DFT results

interstitial oxygen in amorphous InGaZnO4 quenched at 270 K/ps, site hosting a peroxo group at defect charge 0, one O having Zn neighbors at 1.94 and 1.98 Å, its partner Zn at 1.93 Å and In at 2.15 Å / r2SCAN (remark: a learned potential made the glass; not checked against measurements, and a related check on crystals missed; a single hole may be bound too weakly; one site in one model; includes a lasting rearrangement of the glass) / (2-/-) defect level below the bottom of the conduction band 0.86 eV / (2-/-) defect level above the top of the valence band 0.37 eV
2H-molybdenum disulfide, substitutional Pb impurity at the Mo site / HSE06 (remark: spin-orbit coupling matters here, and is left out) / (2-/-) defect level below the bottom of the conduction band 0.38 eV
nitrogen substituting for oxygen in amorphous gallium zinc oxide with Ga:Zn = 1:1, on a threefold-coordinated O site with Ga (1.86, 1.87 Å) and Zn (1.93 Å) neighbors in the pristine host / HISS (remark: a learned potential made the glass; not checked against measurements, and a related check on crystals missed; a single hole may be bound too weakly; one site in one model) / (0/+) defect level below the bottom of the conduction band 2.70 eV / (-/0) defect level below the bottom of the conduction band 1.50 eV / (0/+) defect level above the top of the valence band 1.37 eV / (-/0) defect level above the top of the valence band 2.56 eV
nitrogen substituting for oxygen in amorphous gallium zinc oxide with Ga:Zn = 1:2, O site originally coordinated by two Ga at 1.89 and 1.95 Å and two Zn at 2.09 and 2.15 Å / HSE06 (remark: a learned potential made the glass; not checked against measurements, and a related check on crystals missed; a single hole may be bound too weakly; one site in one model; may include the glass's own relaxation) / (0/+) defect level below the bottom of the conduction band 0.61 eV / (-/0) defect level below the bottom of the conduction band 1.20 eV / (0/+) defect level above the top of the valence band 2.18 eV / (-/0) defect level above the top of the valence band 1.59 eV
O interstitial in amorphous In-Ga-Zn-O (In:Ga:Zn = 2:3:1), site hosting a peroxide anion at net defect charge 0, cation–O distances 2.09 Å (Ga), 2.26 and 2.42 Å (both In) for one atom, 2.18 and 2.28 Å (both In) for the other / r2SCAN (remark: a learned potential made the glass; not checked against measurements, and a related check on crystals missed; the RPA puts such levels lower in energy; one site in one model; includes a lasting rearrangement of the glass) / (2-/0) defect level below the bottom of the conduction band 1.01 eV
interstitial H in amorphous In-Sc oxide (In:Sc = 5:1), mean over sites / HSE06 (remark: a learned potential made the glass; not checked against measurements; the RPA puts such levels lower in energy) / depth of the (+1/-1) level below the conduction band edge with only the hydride included in charge state -1 -1.01 eV
H interstitial in amorphous In-Si-O (In:Si = 14:1), mean across samples / DD-PBE0 (remark: a learned potential made the glass; not checked against measurements; some of its traps are shallow in r2SCAN, and may ionise in a larger cell) / energy separation EC − ET for the +1/-1 transition between the lowest-energy sites of the two charge states -0.70 eV
tetragonal BaTiO3 (P4mm), Si on Ba's site / DD-RSH-CAM (remark: the perfect host is probably unstable at 0 K) / (0/+) defect level below the bottom of the conduction band 0.40 eV
monoclinic arsenic triselenide, substitutional In impurity at the As site, 4e Wyckoff site, 3 Se neighbours, mean distance 2.42 Å / DD-RSH-CAM (remark: a lower state may be missing; a charge may not be stable) / (-/0) defect level below the bottom of the conduction band 0.19 eV
H interstitial in amorphous Sn-Zn-O (Sn:Zn = 1:1), mean across sites / HISS (remark: a learned potential made the glass; not checked against measurements; some of its traps are shallow in r2SCAN, and may ionise in a larger cell) / (-/+) defect level below the bottom of the conduction band -0.38 eV / +1/-1 defect level depth below the conduction band edge (positive = below EC), after any hop to a lower-energy site in each charge state -0.38 eV
fluorine substituting for oxygen in amorphous gallium zinc oxide with Ga:Zn = 5:1, at the oxygen site whose three bonds to gallium measured 1.84, 1.88 and 1.90 Å before defect formation / r2SCAN (remark: a learned potential made the glass; not checked against measurements; one site in one model; includes a lasting rearrangement of the glass) / (-/+) defect level below the bottom of the conduction band -0.27 eV
F on O's site in amorphous Ga-Zn oxide (Ga:Zn = 2:1), at an O site originally bonded to Ga at 1.82 Å, Ga at 1.95 Å, Zn at 1.98 Å / HSE06 (relaxed in HSE06) (remark: a learned potential made the glass; not checked against measurements; one site in one model; includes a lasting rearrangement of the glass) / (-/+) defect level below the bottom of the conduction band -0.12 eV
H interstitial in amorphous In-Ge-O (In:Ge = 5:1), mean across samples / r2SCAN (remark: a learned potential made the glass; not checked against measurements; the RPA puts such levels lower in energy) / level depth EC − ε(+1/-1) with each charge at its own most stable site (charge -1 limited to the hydride form) -1.37 eV